Computed values

cubic Y2O3 (space group Ia-3), Ca on Y's site, charge 0, spin 1/2, on the Y site with 6 O at a mean 2.28 Å, about C1 symmetry, nucleus: Y with 6 O at 2.17 to 2.53 Å, 2.53 Å from the atom with the most spin by HSE06 (remark: a lower, rearranged state exists; the isotropic part lacks core polarization) → isotropic hyperfine constant a of yttrium-89 8.42 MHz, A_dip(⁸⁹Y) (A∥ = A_iso + 2A_dip) -1.98 MHz